r2SCAN predicts that TiNbSbO6 in Cc has a computed Kane energy parameter of the lowest vertical band-to-band transition of 0.00 eV.
r2SCAN gives CsIn4As2 in I4/mmm a cell volume per atom of 33.9 Å³ per atom.
PBEsol predicts that CaScAl4 in R-3m has an electron-phonon-coupling-weighted log-average phonon energy of 23.6 meV and a λ × mean-squared phonon energy of 217 meV².
r²SCAN+rVV10 predicts that TbZrSb in I4/mmm has a ρ_calc of 8.18 g/cm³, an energy relative to competing phases of -18 meV per atom and a N(EF) of 0.93 per eV per atom.